First-principles data

Q: What does PBEsol give for a (110) slab of tetragonal InSn2Sb (indium tin antimonide) in I-42d (7.0 Å film)?
A: The specific surface energy is 0.49 J/m2.

Task: estimate the TM result for the (100) surface of TiV5 in Cmmm (8.6 Å film) (remark: doubtful: it includes the strain energy of another functional's geometry).
Answer: specific surface energy 2.71 J/m2

Task: estimate the PET-MAD-S 1.6 (machine-learned potential) result for a (110) slab of tetragonal ZrAu2 intermetallic in I4/mmm (12.5 Å film).
Answer: specific surface energy 1.35 J/m2

Q: What does SevenNet-l3i5 (machine-learned potential) give for the C54 RuAl2 (100) surface (3.5 Å film)?
A: The specific surface energy is 2.02 J/m2.

Task: estimate the r²SCAN+rVV10 result for the (101) surface of Pb2SeTe in P4/nmm (8.4 Å film) (remark: doubtful: it includes the strain energy of another functional's geometry).
Answer: specific surface energy 0.45 J/m2

Task: estimate the PBEsol+D3 result for the tetragonal ordered Mg0.4Cd0.2Zn0.4Se (100) surface in I-4m2 (8.2 Å film) (remark: doubtful: it includes the strain energy of another functional's geometry).
Answer: specific surface energy 0.64 J/m2

Q: What does PBEsol give for the rhombohedral Ge9C (11-20) surface in R3m (3.9 Å film)?
A: The specific surface energy is 0.66 J/m2.

Q: What does HSE06 give for the rhombohedral ordered InP0.25Sb0.75 (11-20) surface in R3m (6.7 Å film) (remark: doubtful: it includes the strain energy of another functional's geometry)?
A: The specific surface energy is 0.45 J/m2.

Q: What does PET-OMat-S (machine-learned potential) give for the (001) surface of Ta5Sb4 in I4/m (7.0 Å film)?
A: The specific surface energy is 1.56 J/m2.

Task: estimate the MEAM (force field) result for a (110) slab of tetragonal VNi intermetallic in P4/mmm (7.0 Å film).
Answer: specific surface energy 2.14 J/m2

Task: estimate the PET-MAD-S 1.6 (machine-learned potential) result for a (110) slab of monoclinic Ba2Sr8Mg intermetallic in C2/m (12.1 Å film).
Answer: specific surface energy 0.39 J/m2

Q: What does TM give for a (10-10) slab of trigonal La3In2Ga intermetallic in P-3m1 (4.7 Å film) (remark: doubtful: it includes the strain energy of another functional's geometry)?
A: The specific surface energy is 1.09 J/m2.